Calculated properties

When a complex of a fluorine-for-oxygen substitution and a hydrogen interstitial defect (F_{O}–H_{i}) in sapphire (Al2O3) (charge 0, C1 symmetry, local vibrational mode: the 2nd highest of 3) is calculated with RPBE at r2SCAN's lattice, the harmonic vibrational frequency (80-site supercell, single k-point) is 1336 cm⁻¹.
We ran r2SCAN+rVV10 on a gain peak (mostly the C-H stretch of CH3 bonded to N) in the infrared difference spectrum (after less before, reacting groups only, field normal to the surface, 20 cm-1 line width) of the step N-H* + Hf(NEtMe)4 → N-Hf(NEtMe)3* + HNEtMe on β-Si3N4(0001) with 6.0 NH2 and 6.0 NH per nm² (1.5 nm² cell) (remark: such values missed their lab check in r2SCAN+rVV10; the product may have lower forms) and found that its harmonic vibrational frequency is 2987 cm⁻¹.
When the band of the rock of CH3 bonded to N (mixed with the umbrella of CH3 bonded to Si; the highest in wavenumber of 4 such; one mode per cell) at the reacting site before the step O-H* + O-SiMe2(NMe2)* → (O)2SiMe2* + HNMe2 (earlier: SiMe2(NMe2)2 binds at O-H and loses NMe2 as HNMe2) on amorphous SiO2 with 4.1 OH/nm² (cell area 1.5 nm²) is calculated with GGA-PBEsol (remark: such values missed their lab check in r2SCAN+rVV10; one small patch, and a learned potential made the glass), the harmonic vibrational frequency is 1226 cm⁻¹.
We ran PBEsol at r2SCAN's lattice on a carbon interstitial defect (C_{i}) in β-Ga2O3 (charge 0, at a 3-fold site of O, C1 symmetry, local vibrational mode: the highest of 2, mainly a stretch of O-C) (remark: its lab check passed, but had no case like this) and found that its harmonic frequency is 1525 cm⁻¹.
We ran r²SCAN on a complex of a magnesium-for-silicon substitution and silicon on the carbon site (MgSi–SiC) in 4H-CSi (P63mc) (4H polytype, charge 0, C3v symmetry, local vibrational mode: the highest of 2, mostly of atoms other than the defect's Mg, 2-fold degenerate, in a phonon gap) (remark: its lab check passed, but had no case like this) and found that its harmonic frequency is 691 cm⁻¹ and its harmonic frequency from the reduced set of displacements used to compare functionals is 695 cm⁻¹.
We ran PBEsol at r2SCAN's lattice on a lithium-for-gallium substitution (LiGa) in wurtzite GaN (charge 0, Cs but nearly C3v symmetry, local vibrational mode: the 2nd highest of 5, mainly a stretch of N-Li, in a phonon gap) (remark: its lab check passed, but had no case like this) and found that its harmonic frequency is 446 cm⁻¹.
When the band of the symmetric C-H stretch of CH2 bonded to C and S (one mode per cell) at the reacting site after the step OH* + EtSH → SEt* + H2O on hydroxylated (-111)-oriented monoclinic HfO2 surface with 2.3 × 10¹⁴ terminal and 2.3 × 10¹⁴ bridging OH per cm² (cell area 1.3 nm²) is calculated with rev-vdW-DF2 (remark: such values missed their lab check in r2SCAN+rVV10; the product may have lower forms), the harmonic vibrational frequency is 2957 cm⁻¹.
When a complex of a substitutional aluminum dopant and a carbon interstitial defect (Al_{Si}–C_{i}) in Si-I (charge 0, C2v symmetry, local vibrational mode: the 2nd highest of 3, shared by the defect's C and Al) is calculated with HSE06 at r2SCAN's lattice, the harmonic vibrational frequency (64-site supercell, single k-point) is 756 cm⁻¹.
We ran GGA-PBEsol on the band of the antisymmetric deformation of CH3 bonded to Al and Si (mixed with the antisymmetric deformation of CH3 bonded to Si; 2 modes per cell) at the reacting site after the step SiMe3(NMe2) → SiMe3* + NMe2* on bare AlN(10-10) (cell area 0.9 nm²) (remark: the product may have lower forms) and found that its intensity-weighted band centre (harmonic) is 1404 cm⁻¹.
When a substitutional silicon dopant (SiGe) in diamond-cubic Ge (Fd-3m) (at the measured lattice, charge 0, Td symmetry, local vibrational mode: the only one, 3-fold degenerate) is calculated with GGA-PBEsol, the harmonic vibrational frequency (64-site supercell, single k-point) is 378 cm⁻¹.
We ran ωB97X-D3(BJ) on gaseous TaHF2⁺ (doublet, cation of: difluorohydridotantalum) and found that its harmonic wave number ν̃ of vibration 1 of 6 in order of increasing energy is 158 cm⁻¹, its harmonic wave number ν̃ of vibration 2 of 6 in order of increasing energy is 328 cm⁻¹, its harmonic wave number ν̃ of vibration 3 of 6 in order of increasing energy is 610 cm⁻¹, its harmonic wave number ν̃ of vibration 4 of 6 in order of increasing energy is 792 cm⁻¹, its harmonic wave number ν̃ of vibration 5 of 6 in order of increasing energy is 798 cm⁻¹ and its harmonic wave number ν̃ of vibration 6 of 6 in order of increasing energy is 2038 cm⁻¹.